Calculated properties

| formula | system | functional | remark | initial-state O 1s core-level binding energy shift relative to the O average in the defect-free film [eV] | O 1s BE shift (initial state only, same atom, defective minus pristine) [eV] |
|---|---|---|---|---|---|
| amorphous phase of InGaZnO4 (3 K/ps quench) | O atom (bonded to 2 In and 1 Ga; to 3 In and 1 Ga without the defect; 1.84 Å from the defect) at interstitial H (charge -1; as a hydroxyl; nearest metals In at 2.5 Å, Zn at 2.6 Å, In at 2.6 Å, Ga at 2.8 Å and Zn at 2.8 Å) | r2SCAN meta-GGA | not checked against measurements; a learned potential made the glass; it may ionize in a larger cell; metals trap two of the electrons, and in HSE06 such forms are almost never as stable as charge +1; without the cell's charged background, about 0.2 eV higher per unit of positive charge; with the core hole its sign may differ | -0.11 | -0.32 |
| amorphous phase of In-Ga-Zn-O with 2:1:1 cation stoichiometry | O atom (bonded to 3 In and 1 Zn; 3.94 Å from the defect) at an O vacancy (charge 0; the missing O was bonded to 2 In, 1 Ga and 1 Zn; nearest metals Ga at 1.7 Å, In at 2.0 Å, In at 2.2 Å, Zn at 2.2 Å and Zn at 3.1 Å) | r2SCAN meta-GGA | not checked against measurements; a learned potential made the glass; it may ionize in a larger cell; with the core hole its sign may differ | -0.21 | -0.02 |